DFT results

BF3 adsorbed on the Rh(111) surface; detailed balance with unit sticking on rev-vdW-DF2 (remark: this method missed its lab check on binding energies); log10 of the desorption rate constant in s⁻¹ at 200 °C: 12.8; log10 of the desorption rate constant in s⁻¹ at 300 °C: 13.0; log10 of the desorption rate constant in s⁻¹ at 400 °C: 13.1
amorphous Si3N4 with 4.3 NH2 and 4.3 NH per 100 Å² of surface, reaction N-H* + Ru(EtCp)2 → N-Ru(EtCp)* + EtCpH (Ru(EtCp)2 = bis(ethylcyclopentadienyl)ruthenium) at a full inhibitor layer of pivalic acid (bound by tBuCOOH + NH2* → C5H9O2* + NH3; 3.4 per nm²), less one molecule per cell,, 1.16 nm² surface unit cell; optB88-vdW//r²SCAN+rVV10 (remark: not checked against measurements; a higher saddle may lie on the way; its edge-sharing tetrahedra may be unusually reactive; one patch of a glass that a learned potential made; the slab has a lower form); ETS − E(separated reactants): 3.01 eV; activation energy Ea referenced to the adsorbed state: 4.12 eV; increase in TS energy caused by the inhibitor, relative to the uninhibited surface, each at its best site: 1.71 eV
clean Co(0001), ordered monolayer of the amine C12H27N (R-NH2 → RNH2*, R = dodecyl), surface density 3.81 molecules per nm², 1 in each cell; rev-vdW-DF2 (remark: this kind of calculation missed its lab check); z_max(molecules) − z_max(uncoated surface), excluding H atoms: 11.5 Å
Si vacancy with added 4 H near the interface of SiO2 on Si(001) (model 3), d_int = 3.4 Å (in Si, from interface #1); r2SCAN (remark: one site in one model; shallow levels aren't counted); stable charge state throughout the Si band gap: 0.00 e
Nb(CH3O)4(ads) → Nb(CH3O)3(ads) + CH3O(ads) on NbSi2(10-12) with Si termination; optB88-vdW//rev-vdW-DF2 (remark: the same calculation in rev-vdW-DF2 missed its lab check; no saddle was found on the path); activation energy along the proposed path, from the adsorbed reactant: 0.02 eV
non-crystalline In-Ga oxide of metal composition In:Ga = 1:1, O atom (bonded to 1 In and 2 Ga; 3.21 Å from the defect) at an O vacancy holding one H (charge +1; as H on metal; the missing O was bonded to 3 In; nearest metals In at 2.0 Å, In at 2.1 Å, In at 2.5 Å, Ga at 3.2 Å and In at 3.5 Å); HSE06 on r²SCAN geometries (remark: such values missed their lab check; a learned potential made the glass); nuclear quadrupole coupling constant C_Q of ¹⁷O: 6.76 MHz
Rh_3/ML-WS2 (ML = monolayer), lowest-energy structure found, unreacted with the surface; rev-vdW-DF2 (remark: the same calculation in r2SCAN+rVV10 missed its lab check); Eb/n relative to isolated adatoms (positive = attractive): 0.56 eV; adatom detachment energy (one atom, final state an isolated adatom): 0.95 eV; excess energy per atom relative to the bulk metal: 2.56 eV; average binding energy per atom of the supported cluster, free-atom reference (positive = bound): 3.55 eV
product complex of the gas-phase ligand exchange MoO2Br2 + Al(N(CH3)2)3 → MoO2(N(CH3)2)Br + Al(N(CH3)2)2Br, singlet state; ωB97X-D3(BJ); Al-Br bond distance (bond that forms during the reaction): 2.28 Å; Mayer bond order (MBO) of the Al–Br bond created during the reaction: 1.08
gas-phase reaction MoCl4(OH) → MoCl4 + OH; ωB97M-V//PBE0-D3(BJ) (remark: not checked against measurements); BDE_298: 232.9 kJ/mol; free energy change ΔG for the reaction at 298 K, 1 bar: 191 kJ/mol; free energy change ΔG for the reaction at 500 K, 1 bar: 162 kJ/mol; free energy change ΔG for the reaction at 700 K, 1 bar: 135 kJ/mol
OH-terminated α-quartz SiO2(0001) (geminal silanols, 9.7 OH/nm²), etch step (*O)2SiF2 + PF5(g) → (*O)SiF3 + *OPF4 (PF5 breaking the Si-O back bond), 1.44 nm² supercell; r²SCAN+rVV10 (remark: not checked against measurements); E_ads of the reactant (negative if bound): -0.46 eV; product energy relative to the separated reactants: 1.89 eV; relative energy of the product at the best site found (separated reactants as zero): 1.78 eV
monoclinic HfO2 [P21/c], interstitial Mo, charge -3, spin 1/2, about C1 symmetry, nucleus: O with 4 Hf at 2.17 to 2.28 Å and 1 Mo at 2.23 Å, 2.23 Å from the atom with the most spin; HSE06 (remark: this charge is never the stable one); Np↑ − Np↓ in the atom's PAW sphere: 0.015 electrons
the reaction Mo(NH2)F2* → Mo(NH2)F* + F* on Mo/N-terminated β-Mo2N(001); harmonic transition-state theory on r²SCAN+rVV10//rev-vdW-DF2 (remark: the same calculation in rev-vdW-DF2 missed its lab check on barriers); log₁₀ of the forward rate constant kf (s⁻¹) at 200 °C: 6.9; log₁₀ of the forward rate constant kf (s⁻¹) at 300 °C: 7.9; log₁₀ of the forward rate constant kf (s⁻¹) at 400 °C: 8.6; log10 of the reverse reaction rate per site in s⁻¹ at unit coverages and 300 °C: 8.6